First-principles data

According to HSE06 ΔSCF on r²SCAN+rVV10 geometries, a C atom (in C2H6ClSi; bonded to 3 H and Si; one of 2 alike) of the adsorbed product of the step O-H* + SiMe3Cl → O-SiMe2Cl* + CH4 on α-cristobalite SiO2 (101) with silanol number αOH = 4.9 nm⁻² (single silanols) (coverage 0.61 per nm²) (remark: not checked against measurements; the product may have lower forms) has a C 1s binding energy shift relative to C bonded to 3 H and one Si in gas-phase SiMe3Cl of -0.11 eV.